DFT results

Task: estimate the r2SCAN+rVV10 result for C2H6N2S in P-1.
Answer: E_f -0.21 eV atom⁻¹

Q: What does r2SCAN meta-GGA give for rhombohedral Ca2Pd6Ge in R-3m?
A: The E_f is -0.70 eV atom⁻¹.

Q: What does r2SCAN meta-GGA give for Sc4SnSbO in Cmcm?
A: The E_f is -1.50 eV atom⁻¹.

Q: What does r2SCAN meta-GGA give for SrCa5Pd6 in Immm?
A: The E_f is -0.63 eV atom⁻¹.

Task: estimate the r2SCAN meta-GGA result for Li2CeSc2Se6 in C2/m.
Answer: E_f -1.80 eV atom⁻¹

Task: estimate the r2SCAN+rVV10 result for tetragonal Fr2SbI5 in I4mm.
Answer: E_f -1.06 eV atom⁻¹

Task: estimate the r2SCAN+U result for trigonal NaMgCrCl6 in P-31c.
Answer: E_f -1.81 eV atom⁻¹

Q: What does r2SCAN+rVV10 give for monoclinic Eu2GaI in P21/m?
A: The E_f is -1.05 eV atom⁻¹.

Task: estimate the r2SCAN meta-GGA result for hexagonal Pa2ZnSi3 in P-6m2.
Answer: E_f -0.47 eV atom⁻¹

Task: estimate the r2SCAN meta-GGA result for orthorhombic Ta2WMo3 in Cmmm.
Answer: E_f -0.17 eV atom⁻¹

Q: What does r2SCAN meta-GGA give for cubic Na8ZrP4 in Fd-3m?
A: The E_f is -0.66 eV atom⁻¹.

Task: estimate the r2SCAN+rVV10 result for rhombohedral TlInAl2Br8 in R-3.
Answer: E_f -1.15 eV atom⁻¹

Q: What does r2SCAN meta-GGA give for tetragonal Zr2Ni2Ge in P4/mbm?
A: The E_f is -0.57 eV atom⁻¹.

Task: estimate the r2SCAN meta-GGA result for tetragonal BaYIn2 in P4/mmm.
Answer: E_f -0.58 eV atom⁻¹

Q: What does r2SCAN meta-GGA give for Fe4ZnAl5 in Pmmm?
A: The E_f is -0.16 eV atom⁻¹.

Task: estimate the r2SCAN+U result for monoclinic K3Pu(BO3)2 in C2/m.
Answer: E_f -2.66 eV atom⁻¹

Task: estimate the r2SCAN+U result for monoclinic Na2Ni2RuO6 in C2/m.
Answer: E_f -1.39 eV atom⁻¹

Q: What does r2SCAN meta-GGA give for rhombohedral KZn4AsP2 in R-3m?
A: The E_f is -0.41 eV atom⁻¹.

Q: What does r2SCAN+rVV10 give for monoclinic Rb3Ac2BiSe6 in C2/m?
A: The E_f is -1.69 eV atom⁻¹.

Q: What does r2SCAN meta-GGA give for rhombohedral Y2SeS in R-3m?
A: The E_f is -2.15 eV atom⁻¹.

Task: estimate the r2SCAN meta-GGA result for orthorhombic HfMoAl in Imma.
Answer: E_f -0.35 eV atom⁻¹

Q: What does r2SCAN meta-GGA give for Cd3TeO6 in R-3?
A: The E_f is -1.31 eV atom⁻¹.

Task: estimate the r2SCAN meta-GGA result for orthorhombic Y2Mg3In in Fmmm.
Answer: E_f -0.26 eV atom⁻¹

Q: What does r2SCAN meta-GGA give for orthorhombic Y7InS5 in Cmcm?
A: The E_f is -1.88 eV atom⁻¹.

Task: estimate the r2SCAN+rVV10 result for Ca(OH)I·4H2O in P-1.
Answer: E_f -1.33 eV atom⁻¹

Q: What does r2SCAN+rVV10 give for triclinic C38H30CuN4O4 in P-1?
A: The E_f is -0.05 eV atom⁻¹.

Q: What does r2SCAN meta-GGA give for V2Ru3As2 in R3m?
A: The E_f is -0.32 eV atom⁻¹.

Q: What does r2SCAN meta-GGA give for Sc6Co2Au in Immm?
A: The E_f is -0.33 eV atom⁻¹.

Task: estimate the r2SCAN meta-GGA result for Cu2AlSeS2 in Cc.
Answer: E_f -0.68 eV atom⁻¹

Task: estimate the r2SCAN+rVV10 result for monoclinic lithium tetrabromogallate in P21/c.
Answer: E_f -1.22 eV atom⁻¹

Task: estimate the r2SCAN+rVV10 result for rhombohedral SrHf4Se8 in R-3m.
Answer: E_f -1.64 eV atom⁻¹

Task: estimate the r2SCAN meta-GGA result for orthorhombic Ni2CrS4 in Imma.
Answer: E_f -0.67 eV atom⁻¹